## Ta5NbN6 [P-6, hexagonal]
N12 results
remark: doubtful
density of states within about 0.4 eV of the Fermi energy: 0.109 states/eV per atom

## Zn6InSn [P-6m2, hexagonal]
DFT-PBEsol results
remark: doubtful: the cell is unstable against strain in DFT
elastic constant C11: 43.71 GPa
elastic constant C12: 87.84 GPa
elastic constant C13: 69.10 GPa
elastic constant C33: 51.51 GPa
elastic constant C44: -8.82 GPa

## KSr2InBr6 [R3, rhombohedral]
DFT-HSE06 results
computed band-gap energy: 4.47 eV

## Pb4CGe3 [P3m1, trigonal]
DFT-r2SCAN results
lowest zone-centre optic mode frequency (negative when imaginary): 15.49 cm^-1